Cu [Fm-3m], C-N interstitial pair, supercell with 108 lattice sites | PBEsol on rescaled r2SCAN geometries (remark: not checked against measurements) | E_bind for the most energetically favourable geometry found (positive if bound) 0.122 eV